lone Cu adatom on an Mg-doped Cu(100) surface (1/4 of top-layer sites substituted) by transition-state theory on RPBE with r2SCAN+rVV10's prefactor (remark: not checked against measurements; the adatom is metastable, as it's lower once it enters or rearranges the surface; the added element's arrangement is assumed; the prefactor is assumed, and may be tenfold off) -> rate per path of the adatom exchange mechanism with a surface-layer atom at 25 °C 2.5e+08 s⁻¹, rate per path of the adatom exchange mechanism with a surface-layer atom at 100 °C 2e+09 s⁻¹, rate per path of the adatom exchange mechanism with a surface-layer atom at 250 °C 2.2e+10 s⁻¹, rate per path of the adatom exchange mechanism with a surface-layer atom at 400 °C 8e+10 s⁻¹
bare Si(100), with buckled dimers (p(2×2)) versus methylated amorphous SiO2 (a model of SiOCH), with 2.8 Si-CH3 and 1.4 OH per nm², initial uptake of (tert-butyl)phosphine with no inhibitor, precursor at 10 Pa by transition-state theory on rev-vdW-DF2//r2SCAN+rVV10 (no better than guessing on published processes) (remark: this method missed its lab check on sticking probabilities; first steps on ideal surfaces, not a film's selectivity; one patch of a glass that a learned potential made; the limits are for a further step that takes 1 s or no time; the slab may have a lower form; this approach missed its lab check on selectivity; uptake on SiOCH may be too low; uptake on bare Si may be too low) -> lower limit of log₁₀[r$_{uptake}$(bare Si)/r$_{uptake}$(SiOCH)] at 400 °C 18.2, lower limit of log₁₀[r$_{uptake}$(bare Si)/r$_{uptake}$(SiOCH)] at 500 °C 15.6, lower limit of log₁₀[r$_{uptake}$(bare Si)/r$_{uptake}$(SiOCH)] at 600 °C 13.9, upper limit of log10 selectivity (ratio of uptake rates) for bare Si over SiOCH at 400 °C 21.5, upper limit of log10 selectivity (ratio of uptake rates) for bare Si over SiOCH at 500 °C 19.4, upper limit of log10 selectivity (ratio of uptake rates) for bare Si over SiOCH at 600 °C 17.7
amorphous In-Ga-Zn oxide (In:Ga:Zn = 4:1:1), O atom (bonded to 1 In, 1 Ga and 2 Zn; 2.56 Å from the defect) at an O vacancy (charge 0; the missing O was bonded to 3 In and 1 Zn; nearest metals In at 1.9 Å, In at 2.0 Å, In at 2.4 Å, Zn at 2.7 Å and Ga at 3.6 Å) by LAK on r2SCAN geometries (remark: such values missed their lab check; a learned potential made the glass; it may ionize in a larger cell) -> nuclear quadrupole coupling constant C_Q of ¹⁷O -2.99 MHz
amorphous HfO2 with 6.7 OH per nm², reaction [C4H9S]* + MoCl5 → Cl* + [C4H9S]MoCl4 at a full inhibitor layer of butanethiol (bound by BuSH + OH* → C4H9S* + H2O; 3.3 per nm²), less one molecule per cell,, 1.19 nm² cell, gas at 10 Pa by transition-state theory on r2SCAN+rVV10 (remark: not checked against measurements; from a constrained structure, not a true saddle; one patch of a glass that a learned potential made; the products lie above the transition state; with estimated vibrations) -> log10(A / s⁻¹) for the reaction from the adsorbed state at 400 °C 13.2
zb-AlN:Zn,V with Zn on 33.3% and V on 16.7% of cation sites, zero stress, one Al$_{24}$Zn$_{16}$V$_8$N$_{48}$ special quasirandom structure (SQS) by DFT (PBEsol) (remark: not checked against measurements) -> ΔE vs. wurtzite (B4) 6.3 meV per formula unit
amorphous InZnO_x (In/Zn = 1/5), Zn atom (bonded to 4 O; 3.71 Å from the defect) at an O vacancy (charge 0; the missing O was bonded to 4 Zn; nearest metals Zn at 1.7 Å, Zn at 1.9 Å, Zn at 2.1 Å, Zn at 2.8 Å and Zn at 2.9 Å) by r2SCAN meta-GGA (remark: such values missed their lab check; a learned potential made the glass; it may ionize in a larger cell; the sign means little, as η is near 1) -> ⁶⁷Zn quadrupole coupling constant (C_Q) -10.7 MHz, quadrupolar asymmetry 0.95
S in place of O at the 180° domain wall on (010) in polar orthorhombic (Pca21) Hf0.5Zr0.5O2, with the tetragonal pattern reversed and the polar layers in register, which is locally Pbca, cations ordered in planes that alternate along c, charge 0, defect at (0.25, 0.75, 0.25) of the non-polar parent's cell, 3-fold O site, one defect per 53 Å² of wall by LDA on r2SCAN+rVV10 geometries (remark: not checked against measurements) -> E$_b$ to the domain wall (positive if attractive) 0.059 eV, absolute energy difference between the two domains 0.001 eV
SrPd5 (P6/mmm) by r2SCAN with spin–orbit coupling + Boltzmann transport (remark: the same calculation in r2SCAN missed its lab check) -> a-axis phonon-limited resistivity at 373 K 30.4 μΩ cm, c-axis phonon-limited resistivity at 373 K 22.7 μΩ cm, phonon-limited electrical resistivity at 373 K, averaged over directions 27.3 μΩ cm
Sb-substituted Si$_3$Ge (P-4m2, 6.25% of Ge atoms replaced, dopant density 7.5×10²⁰ cm⁻³), chemically ordered alloy, periodic neutral impurities, r2SCAN lattice of the undoped host, spin-orbit coupling neglected by LAK on r2SCAN geometries (remark: the same calculation in HSE06 missed its lab check; the sampled k-points may miss some valleys) -> m*$_{opt}$ (undoped host + jellium, same electron concentration) 0.456 m_0, Drude plasma frequency of the pristine host with the same electron concentration and a uniform compensating background 1.51 eV
a-InGaZnO$_4$ (cooling rate 270 K/ps), O atom (bonded to 1 In, 1 Ga and 2 Zn; 2.79 Å from the defect) at interstitial H (charge -1; as H on metal; nearest metals Zn at 1.7 Å, Zn at 1.7 Å, Zn at 2.4 Å, Zn at 2.5 Å and Zn at 3.0 Å) by r2SCAN meta-GGA (remark: such values missed their lab check; a learned potential made the glass; usually not the lowest form at this charge) -> nuclear quadrupole coupling constant C_Q of ¹⁷O 2.13 MHz, quadrupolar asymmetry 0.79
H elimination from cyclo[CH$_2$CH$_2$CHCHCH]* on Co(0001) to give CpH* + H* by harmonic transition-state theory on optB88-vdW//rev-vdW-DF2 (remark: the same calculation in rev-vdW-DF2 missed its lab check on barriers) -> base-10 logarithm of the forward reaction rate constant in s⁻¹ at 200 °C 10.2, base-10 logarithm of the forward reaction rate constant in s⁻¹ at 300 °C 10.7, base-10 logarithm of the forward reaction rate constant in s⁻¹ at 400 °C 11.1, 300 °C reverse rate constant per site at unit coverages, log10(k/s⁻¹) 7.3
isolated neutral Mo–Bi atom pair, lowest potential curve found, separated-atom asymptote set to zero by scalar-relativistic PBE0 (remark: not checked against measurements) -> V(r = 0.9 Å) 474.1 eV, V(r = 1 Å) 302.8 eV, V(r = 1.1 Å) 199.3 eV
SnO$_2$ (tetragonal, P42/mnm) with 6.25% Nb occupancy of the Sn site (1.7×10²¹ cm⁻³), periodic array of neutral dopants, at the undoped r2SCAN lattice, site symmetry mmm by r2SCAN meta-GGA (remark: not checked against measurements) -> ⟨d$_{NN}$⟩ around Nb 2.037 Å, shortest nearest-neighbour bond length at the niobium atom 2.020 Å, maximum Nb–ligand bond length 2.045 Å, Nb off-center displacement 0.00 Å, M$_{tot}$ per dopant 0.77 μ_B, average nearest-neighbor distance of the replaced atom in the undoped crystal 2.064 Å
isolated neutral Al–Hg atom pair, screened-to-unscreened ratio of the internuclear potential, for the lowest state found by scalar-relativistic r2SCAN (remark: not checked against measurements) -> screening function of the repulsive pair potential at 0.25 Å 0.163, screening function of the repulsive pair potential at 0.3 Å 0.125, screening function of the repulsive pair potential at 0.35 Å 0.0987, screening function of the repulsive pair potential at 0.4 Å 0.0788, screening function of the repulsive pair potential at 0.45 Å 0.0633, screening function of the repulsive pair potential at 0.5 Å 0.0511
alpha-quartz SiO2 (P3221), Pb on Si's site by r2SCAN meta-GGA -> number of unpaired electrons (q = +1) 1, number of unpaired electrons (q = 0) 0.0, number of unpaired electrons (q = -1) 1, number of unpaired electrons (q = -2) 0.0, local magnetic moment on the Pb atom in charge state -1, within its PAW sphere 0.24 μ_B
CoAl (Pm-3m), (111) surface, 16.3 Å slab, relaxed in the 1×1 cell, cut between atomic planes 0.81 Å apart, with Al outermost on one side and Co on the other, on the side cut with Co outermost, for the Al atom 0.67 Å below the outermost atom by r2SCAN meta-GGA (remark: r2SCAN probably overstates the clean faces' magnetism) -> atomic displacement along the outward surface normal from the bulk-truncated position 0.03 Å, lateral displacement relative to the bulk-terminated position 0.00 Å, Bader charge 1.69 e, minimum Al-Co distance 2.399 Å, local magnetic moment 0.06 μ_B
Hf$_{0.5}$Zr$_{0.5}$O$_2$:Co (Pca2₁, 3.12% cation-site substitution, 1.56% of O sites vacant for charge balance), zero stress, one Zr$_{16}$Hf$_{15}$CoO$_{63}$ special quasirandom structure (SQS) by r2SCAN+rVV10 -> mean static dielectric constant at fixed strain 22.9, ε$_{11}$^S (static, a = long axis) 20.0, ε$_{22}$(0), electronic plus ionic, at fixed strain 24.2, clamped static relative permittivity along the polar axis c 24.6
gas-phase dissociation GaMe(NHtBu)⁺ → GaMe + NHtBu⁺ (rearranged) by ωB97M-V//ωB97X-D3(BJ) (remark: not checked against measurements) -> fragmentation energy at 0 K 0.89 eV
gas-phase reaction Bi(NHMe)3 → Bi(NHMe)2 + NHMe by PBE0-D3(BJ) (remark: not checked against measurements) -> bond dissociation energy at 298 K (as an enthalpy) 205.9 kJ/mol, ΔrS(298 K, 1 bar) 180 J/(mol K)
reaction 2 MoOF4(g) + 3/2 SiH4(g) → Mo(s) + MoO2F2(g) + 3/2 SiF4(g) + 3 H2(g) by ωB97M-V with measured sublimation enthalpies (remark: this method missed its lab check) -> ΔH(298 K) of reaction -7.80 eV
6-layer stack of H-MoTe2 in AbA BcB CaC AbA BcB CaC stacking, stacking sequence read from the bottom up, capital letters denote anions by rev-vdW-DF2 (remark: not checked against measurements) -> mean electrostatic potential at the atomic positions in layer 2 referenced to that in layer 1 (bottom layer counted first) -47.7 mV, mean electrostatic potential at the atomic positions in layer 3 referenced to that in layer 2 (bottom layer counted first) -58.7 mV, mean electrostatic potential at the atomic positions in layer 4 referenced to that in layer 3 (bottom layer counted first) -58.6 mV, mean electrostatic potential at the atomic positions in layer 5 referenced to that in layer 4 (bottom layer counted first) -58.7 mV, mean electrostatic potential at the atomic positions in layer 6 referenced to that in layer 5 (bottom layer counted first) -65.7 mV
supported Pd_4 cluster on hydroxylated α-Al$_2$O$_3$(0001) at a bridging-OH density of 15.3 nm⁻², lowest-energy structure found, unreacted with the surface by r2SCAN+rVV10 (remark: this method missed its lab check; a much lower form may have been missed) -> binding energy per atom relative to isolated adatoms (positive = bound) 1.07 eV, energy to remove one atom from the cluster as an isolated adatom 2.30 eV, cohesive energy per atom of the adsorbed cluster, including its bonding to the surface, vs. free atoms (positive = bound) 2.45 eV, splitting energy into 2-atom + 2-atom adsorbed clusters 3.63 eV
zinc atom replacing gallium in a free-standing GaTe monolayer by rev-vdW-DF2 (remark: not checked against measurements) -> formation energy when neutral (from hcp Zn and solid Ga) 0.68 eV
wurtzite GaN with Be on 16.7% of the cation sites and Si on 16.7% of the cation sites, stress-free, one quasi-random Ga32Be8Si8N48 cell by r2SCAN meta-GGA (remark: the same calculation in r2SCAN+rVV10 missed its lab check) -> high-frequency dielectric constant perpendicular to the c axis 5.03, ε$_∞$,∥ 5.20